Computed values

* cubic InAl₃P₄ (P4̄3m, #215), Cr-on-In substitution (Cr_In), chemically ordered alloy: HSE06 hybrid DFT (remark: a charge may not be stable; this method missed its lab check) minimum stable charge q_min -2 e
* near-interfacial O_i defect in the a-HfO₂/single-layer MoS₂ heterostructure, d = 3.7 Å from interface 2 into a-HfO₂, first shell: 1 Hf / 1 O (charge +1), 3 Hf (charge -2): r2SCAN+rVV10 (remark: one site in one model; a metastable level in HSE06; the glass itself may hold the carrier; not converged with the cell's size; its depth differs with its charge; the same calculation in HSE06 missed its lab check) ε(-1/-2) − E_VBM (monolayer MoS₂) 0.46 eV
* oxygen vacancy near the GeO₂/Ge(001) interface, within a-GeO₂, 2.7 Å beyond interface 1, first shell of 2 Ge: HSE06 hybrid DFT (remark: one site in one model; a metastable level; includes a wider rearrangement of the stack; the carrier is trapped on other atoms nearby; its rebonding leaves an atom further out short of a bond; not converged with the cell's size; a charge may be bound only by the small cell; this method missed its lab check) thermodynamic charge-state transition energy (-1/-2) from the top of the germanium valence band 0.25 eV, CTL (-1/-2) depth below the Ge CBM 0.41 eV, (-1/-2) charge transition level above the a-GeO₂ VBM 3.72 eV, E_c − E(-1/-2), amorphous GeO₂ 1.46 eV
* Sb interstitial in a-ZrB₂, seeded in the largest open-volume sites and relaxed, site-averaged: RPBE on r2SCAN geometries (remark: the same calculation in r2SCAN missed its lab check; a learned potential made the glass; some hops end in hardly any well; single hops understate the barrier to diffusion) lowest single-hop migration barrier 2.55 eV, solution energy at the saddle point of the lowest-barrier hop, relative to bulk Sb 4.72 eV
* aqueous-phase oxidative attack of H₂O₂ on the Ge–Ge bond of a Ge(OH)F₂-GeH₃ cluster representing germanium, 3 extra explicit H2O, [etchant] = 1 M, multistep oxidation, not the lowest path found: LC-ωPBE-D3(BJ)/SMD//B3LYP-D4 (remark: this method missed its lab check; ωB97M-V's barriers for Ge and SiGe are far above those from measured etch rates) effective activation Gibbs energy at 25 °C (maximum rise above the lowest preceding minimum, reactants included) 138.9 kJ/mol
* hydroxylated monoclinic HfO2(001), with 7.6 bridging OH per nm², reaction O-H* + Ta(NtBu)(NEt2)3 → O-Ta(NtBu)(NEt2)2* + HNEt2 (first ligand exchange), 1.06 nm² cell: HSE06-D3(BJ)//r2SCAN+rVV10 (remark: r2SCAN+rVV10 missed its lab check on barriers; a lower path may exist; crowded by its periodic images) activation barrier relative to the adsorbed state 0.52 eV, transition-state energy relative to the separated reactants -1.38 eV, reverse activation energy from the adsorbed products 0.66 eV
* homogeneous gas-phase protolytic reaction between In(OH)Cl₂ and H₂O producing In(OH)₂Cl and HCl: r2SCAN-D4//ωB97X-D3(BJ) heat of reaction ΔH at 298 K 77.6 kJ/mol
* monoclinic Al₇BN₈ (Cm, #8), Ir-on-B substitution (Ir_B), atomically ordered alloy, each species in equilibrium with its pure elemental phase: r2SCAN with HSE06 band edges (remark: not converged with the cell's size; not checked against measurements) defect formation enthalpy with the Fermi energy at midgap 4.39 eV, defect charge state q (E_F at midgap) 0.00 e
* an O vacancy near the interface of HfSiO4 on Si(001), 0.4 Å into the amorphous HfSiO4 from interface 1, the upper (001) face of Si against HfSiO4, total charge 0, reaction: the O vacancy + H2 → 2 H on its cations: RPBE + transition-state theory with a kT/h prefactor (remark: one path at one site in one model; not checked against measurements) log10(k_f/s⁻¹) with zero-point energy correction at 125 °C 2.7, log10(k_f/s⁻¹) with zero-point energy correction at 400 °C 7.1, zero-point-corrected log10 of the reverse reaction rate in s⁻¹ at 125 °C 2.2, zero-point-corrected log10 of the reverse reaction rate in s⁻¹ at 400 °C 6.8
* sphalerite zinc telluride, Ni-on-Zn substitution (Ni_Zn), net magnetization 2 μB (q = 0), 1 μB (q = -1): HSE06 hybrid DFT (remark: such energies were too low in their lab check) vertical emission energy for radiative electron capture at charge state 0 1.08 eV, vertical photoionisation energy for electron release from charge state -1 1.40 eV, E_em^vert (h⁺ capture, initial q = -1) 0.84 eV, E_opt (vertical), hole photoionization to the valence band from charge 0 1.16 eV
* reaction TiCpCl3(g) + 7/2 SiH2I2(g) → TiSi2(s) + 3/2 SiCl2(g) + 5/2 C2H2(g) + 7/2 H2(g) + 7 I(g): r2SCAN+rVV10//rev-vdW-DF2 (remark: this method missed its lab check, putting depositions too far uphill) E_elec(products) − E_elec(reactants) 21.36 eV, reaction free energy at 200 °C with each gas at 1 bar 15.33 eV, reaction free energy at 300 °C with each gas at 1 bar 14.15 eV, reaction free energy at 400 °C with each gas at 1 bar 12.97 eV
* gaseous Fe(CO)2, name: dicarbonyliron: G0W0@ωB97X-D3(BJ)//ωB97X-D3(BJ) (remark: not checked against measurements) binding energy of occupied level 7, counted from the highest, with levels of like energy grouped 16.0 eV, binding energy of occupied level 8, counted from the highest, with levels of like energy grouped 16.1 eV, binding energy of occupied level 9, counted from the highest, with levels of like energy grouped 19.1 eV, binding energy of occupied level 10, counted from the highest, with levels of like energy grouped 35.0 eV
* isolated Ag adatom on Au(111) under 1.5% biaxial tensile strain: transition-state theory on PBEsol with r2SCAN+rVV10's prefactor (remark: not checked against measurements; only a scale, as the barrier is under 3 kT) jump rate per path along the easiest diffusion direction at 250 °C 1.7e+11 s⁻¹, jump rate per path along the easiest diffusion direction at 400 °C 2.8e+11 s⁻¹
* alpha-alumina (R3̄c, #167), Si–Zr defect pair (Si_Al–Zr_Al), charge +1, spin 1/2, about C1 symmetry, nucleus: Al with 6 O at 1.84 to 1.98 Å, 3.57 Å from the atom with the most spin: r2SCAN on HSE06 geometries (remark: this charge is never the stable one; the sign means little, as η is near 1) quadrupole coupling constant C_Q(²⁷Al) -2.50 MHz
* bare anatase TiO2(001), recoil ejection of O from the surface, primary knock-on atom O, 0.92 Å deeper than the outermost atom, 3 O–Ti bonds to the slab, directed along the normal toward vacuum, 1.28 nm² cell, 0 K: HSE06 on r2SCAN geometries (remark: not checked against measurements) energy to remove a neutral O atom to infinity without relaxation 8.25 eV
* defect complex of an oxygen vacancy and an added fluorine atom near the a-ZrO₂/a-Al₂O₃ heterointerface, 1.9 Å into the a-Al₂O₃ from interface 1: HSE06 hybrid DFT (remark: one site in one model; a lower structure may be missing; not checked against measurements) passivation reaction energy referenced to F₂ molecules, with the Fermi level at mid-gap of amorphous ZrO₂ (negative = exothermic) -3.13 eV, passivation reaction energy with HF as source and 1/2 H₂ as by-product, E_F at mid-gap of amorphous ZrO₂ (negative if exothermic) -0.22 eV